Formula	Method	Remark	Result
CoPt (100)/tantalum(V) nitride (001) interface	r2SCAN+rVV10 with HSE06 band edges	this method failed a lab check: a barrier's change between two metals on one substrate	barrier height ΦBn 0.46 eV; barrier height ΦBp 1.78 eV
corundum-structured alumina (0001) with a palladium (111) overlayer	r2SCAN+rVV10 with HSE06 band edges	-	barrier height ΦBn 5.84 eV
titanium digermanide (111)/uranium trioxide (110) interface	r2SCAN+rVV10 with HSE06 band edges	this method failed a lab check: a barrier's change between two metals on one substrate	barrier height ΦBn 0.40 eV; barrier height ΦBp 1.94 eV
baddeleyite-structured zirconia (001) with a tungsten (110) overlayer	r2SCAN+rVV10 with HSE06 band edges	-	barrier height ΦBn 1.15 eV
ZrRu/SiGe (110) interface	r2SCAN with HSE06 band edges	this method failed its lab check	barrier height ΦBn 0.52 eV; barrier height ΦBp 0.51 eV
TaSi2 on AlP(110)	r2SCAN with HSE06 band edges	this method failed a lab check: a barrier's change between two contacts on one III–V crystal; this method failed a lab check: a barrier's change between two nitrides or other such compounds on Si or Ge	barrier height ΦBn 0.66 eV; barrier height ΦBp 1.60 eV
nickel germanide/In2AsP (110) interface	r2SCAN with HSE06 band edges	this method failed a lab check: a barrier's change between two contacts on one III–V crystal; this method failed a lab check: a barrier's change between two nitrides or other such compounds on Si or Ge	barrier height ΦBn -0.09 eV; barrier height ΦBp 0.84 eV
nickel monoaluminide (110)/Sr2Sn (001) interface	r2SCAN+rVV10 with HSE06 band edges	this method failed a lab check: a barrier's change between two metals on one substrate	barrier height ΦBn 0.42 eV; barrier height ΦBp 0.10 eV
tungsten/indium phosphide (100) interface	r2SCAN with HSE06 band edges	this method failed a lab check: a barrier's change between two contacts on one III–V crystal; this method failed a lab check: a barrier's change between two nitrides or other such compounds on Si or Ge	barrier height ΦBn 0.26 eV; barrier height ΦBp 1.08 eV
NdZn (100)/copper antimony disulfide (001) interface	r2SCAN+rVV10 with HSE06 band edges	this method failed a lab check: a barrier's change between two metals on one substrate; 4f levels left out	barrier height ΦBn 0.57 eV; barrier height ΦBp 1.07 eV
a-Si0.9Ga0.1O1.67N0.19/4H-SiC	r2SCAN with hybrid band edges	a learned potential made the glass; this method failed a lab check: barrier for electrons	ΔEc (Si0.9Ga0.1O1.67N0.19 minus 4H-SiC) 2.291 eV
cadmium (0001)/yttrium scandate (100) interface	r2SCAN+rVV10 with HSE06 band edges	this method failed a lab check: a barrier's change between two metals on one substrate	barrier height ΦBn 2.47 eV; barrier height ΦBp 3.84 eV